formula & symmetry & method & remark & heat of formation [eV/atom] & experimental value \\
\hline
Sr$_{2}$HfSnO$_{6}$ & Fm$\bar{3}$m & DFT-r2SCAN & doubtful: it includes the strain energy of another functional's geometry & -3.12 & - \\
Pd2NiPtGe4 & Pm & SevenNet-0 (machine-learned potential) & - & -0.42 & - \\
LiCrNbO$_{4}$ & P4$_{3}$22 & DFT-PBEsol & - & -2.19 & - \\
Hf$_{3}$Nb$_{3}$Al$_{6}$C$_{10}$ & P$\bar{3}$m1 & DFT-r2SCAN & doubtful: it includes the strain energy of another functional's geometry & -0.61 & - \\
ordered CdSe$_{0.2}$Te$_{0.8}$ & R3m & PBE+D3 & - & -0.39 & - \\
Ge$_{6}$S$_{5}$Se & P$\bar{3}$m1 & DFT-PBE & - & -0.22 & - \\
rutile niobium dioxide & P4$_{2}$/mnm & DFT-r2SCAN & doubtful: it includes the strain energy of another functional's geometry & -2.74 & formation enthalpy -190.9 kcal/mol (tetragonal, TiO2 type, 298 K) \\
RuSnSr$_{2}$O$_{6}$ & I4/m & DFT-PBEsol & - & -2.06 & - \\
Al$_{2}$BP$_{3}$ & C222 & PBE+D3(BJ) & doubtful: it includes the strain energy of another functional's geometry & -0.36 & - \\
Pb$_{7}$Si$_{3}$ & R3m & SevenNet-l3i5 (machine-learned potential) & - & 0.36 & - \\
GeHfO$_{3}$ & Pm$\bar{3}$m & SevenNet-l3i5 (machine-learned potential) & - & -2.13 & - \\
Pb$_{2}$SnNbO$_{6}$ & P4/mmm & DFT-PBE & - & -1.74 & - \\
GaAlBN$_{3}$ & P3m1 & DFT-r2SCAN & - & -0.86 & - \\
ordered GaTe$_{0.25}$Se$_{0.25}$S$_{0.5}$ & Amm2 & DFT-PBEsol & - & -0.39 & - \\
Pb$_{2}$ZrSnO$_{6}$ & P4/mmm & DFT-PBEsol & - & -2.01 & - \\
ordered Ti$_{0.25}$Zr$_{0.75}$O$_{2}$ & I4/mmm & MACE-MPA-0 (machine-learned potential) & - & -3.29 & - \\
Sc$_{2}$Y$_{2}$AlN$_{5}$ & I4mm & PET-OMat-S (machine-learned potential) & - & -1.59 & - \\
ordered Ge$_{0.5}$Si$_{0.5}$O$_{2}$ & P$\bar{6}$m2 & DFT-r2SCAN & - & -2.31 & - \\
ordered In$_{0.75}$Ga$_{0.25}$P & P3m1 & PBE+D3(BJ) & doubtful: it includes the strain energy of another functional's geometry & -0.20 & - \\
Mg$_{2}$HfSnO$_{6}$ & P4/mmm & DFT-PBEsol & - & -2.10 & - \\
HfNbN$_{2}$ & P$\bar{3}$m1 & DFT-r2SCAN & - & -1.63 & - \\
TaCoCu & Imma & PET-OMat-S (machine-learned potential) & - & -0.02 & - \\
Te2Se7 & P1 & PBE+D3 & doubtful: it includes the strain energy of another functional's geometry & -0.05 & - \\
ordered AlSb$_{0.25}$As$_{0.75}$ & Pmm2 & PBE+D3(BJ) & - & -0.32 & - \\